Computed values

compound; space group; case; functional; IP [eV]; experiment
ordered Sn0.1Ge0.9; P2/c; (1 0 0) slab; r2SCAN+rVV10; 4.55; -
Ca2TiO4; Pbca; (010) surface; r2SCAN meta-GGA; 6.28; -
chalcostibite copper antimony disulfide; -; (0 0 1) slab; r2SCAN+D4; 4.37; CuSbS2 (Pnma): ionisation energy 4.98 eV (thermally treated, after in vacuo surface cleaning, residual Na and oxide, XPS)
AcVO3; C2/c; (1 0 -1) slab; r2SCAN meta-GGA; 3.73; -
Hg3Zn3Se4S2; P-42_1m; (0 0 1) slab; r2SCAN+rVV10; 5.35; -
chalcopyrite copper aluminum disulfide; I-42d; (1 1 0) slab; r2SCAN+rVV10; 5.67; -
B3 silver chloride; -; (1 0 0) slab; r2SCAN+rVV10; 6.37; AgCl (Fm-3m): ionisation energy 6 eV (photoemission threshold)
uranyl sulfate; P2_1/c; (1 0 1) slab; r2SCAN+rVV10; 8.48; -
B3AsP2; Cc; (010) surface; r2SCAN+rVV10; 5.59; -
Mg(BF4)F; C2/c; (110) surface; r2SCAN+rVV10; 10.82; -
ordered ZnTe0.5S0.5; Cm; (0 1 0) slab; r2SCAN meta-GGA; 5.77; -
Ga2Ti2O7; P2_1/c; (0 0 1) slab; r2SCAN meta-GGA; 7.98; -
BaAg2GeS4; I222; (1 0 0) slab; r2SCAN+rVV10; 5.37; -
aluminum selenide; Cc; (0 1 0) slab; r2SCAN meta-GGA; 5.92; -
Ba2HgSe2; P4/nmm; (001) surface; r2SCAN+rVV10; 5.01; -
Fe2AlV3O12; Cmcm; (0 1 0) slab; r2SCAN+U; 8.53; -
Al3BC; Pnma; (0 1 1) slab; r2SCAN meta-GGA; 3.94; -
Na5In2Ga3O10; I-4; (1 0 0) slab; r2SCAN+rVV10; 5.43; -
hafnium(IV) nitride; P6_3/m; (21-30) slab; r2SCAN meta-GGA; 5.32; -
alpha-silver(II) fluoride; Pbca; (1 0 0) slab; r2SCAN+rVV10; 7.37; -
Mg3Ta4O12F2; C2/c; (100) surface; r2SCAN meta-GGA; 8.94; -
La3Al5O12 garnet; -; (1 1 0) slab; r2SCAN meta-GGA; 6.13; -
Si3O3(PO4)2; P-1; (0 1 0) slab; r2SCAN+rVV10; 8.60; -
tin dioxide; Pbcn; (1 1 0) slab; r2SCAN meta-GGA; 7.30; SnO2 (P42/mnm): ionisation energy 8.6 eV
sodium molybdate; Fddd; (0 1 0) slab; r2SCAN meta-GGA; 7.29; -
BeSiAsP; Cc; (0 1 0) slab; r2SCAN meta-GGA; 5.61; -
Zn2RuCl6; C2/m; (0 0 1) slab; r2SCAN+rVV10; 5.77; -
ordered In0.5Ga1.5O3; P-1; (0 1 0) slab; r2SCAN meta-GGA; 6.98; -
BaAl2Te4; P4/nbm; (1 0 0) slab; r2SCAN+rVV10; 5.76; -
Cu2B2O5; P-1; (1 0 -2) slab; r2SCAN meta-GGA; 5.81; -
K6Bi2O; C2/c; (1 0 -1) slab; r2SCAN+rVV10; 1.83; -
ZnTeO4; P2_1/c; (1 1 -1) slab; r2SCAN meta-GGA; 7.69; -